HfSn2SiO8 [P3m1]; PBE0; computed energy band gap 5.39 eV